Simulation summary

Compound & Symmetry & Method & Result \\
\hline
SrPb3O & P4/nmm & DFT-r2SCAN & density 9.20 g/cm3; decomposition energy ΔE$_{d}$ (compound minus competing phases) 94 meV/atom; cohesive energy of the solid 3.71 eV per atom; D(E$_{F}$) 0.33 per eV per atom \\
BaSrC$_{4}$ & Cmmm & DFT-r2SCAN & magnetic moment per atom 0.00 μB/atom \\